Computed values

Calculations on monoclinic La3Au2Ga2 (C2/m) with r²SCAN yield a density of 8.398 g/cm³, an average distance from each atom to its closest neighbor of 2.877 Å, a unit-cell parameter a of 11.24 Å, a unit-cell parameter b of 4.631 Å, a cell parameter along the c axis of 7.605 Å and a lattice angle β of the conventional cell of 108.3 degrees.

Calculations on monoclinic ordered Sn2.5Ge0.5Pb2 (Cm) with r²SCAN yield a density of 6.783 g/cm³, an average distance from each atom to its closest neighbor of 2.827 Å, a unit-cell parameter a of 15.55 Å, a unit-cell parameter b of 4.701 Å, a cell parameter along the c axis of 11.49 Å and a lattice angle β of the conventional cell of 119.4 degrees.